crystal  space group  system  method  remark  energy of substitution [eV]
ordered AlP0.75As0.25  R3m, #160  substitutional germanium on the aluminum site (site 3 of 4), substitution level 1/16  SevenNet-l3i5 (machine-learned potential)  -  1.4
In5Ga2AlSb8  Amm2, #38  substitutional silicon on the gallium site, substitution level 1/4  r²SCAN  doubtful  1.4
alpha-MoTe2  -  substitutional iron on the molybdenum site, doped at 1 in 8, biaxially strained by +2% in the (0001) plane  LDA  doubtful: it includes the strain energy of another functional's geometry  1.5
In5GaN6  Pmm2  S substituting for N (site 2 of 4), 1 in 12  PBE+D3(BJ)  doubtful: it includes the strain energy of another functional's geometry  -0.1